DFT results

crystal	space group	functional	remark	ΔH_f [eV atom⁻¹]	experiment
lead selenide	Cmcm	PET-MAD-S 1.6 (machine-learned potential)	doubtful: it includes the strain energy of another functional's geometry	-0.64	PbSe (Fm-3m): formation enthalpy -102.9 kJ/mol, or -0.5332 eV/atom (298 K)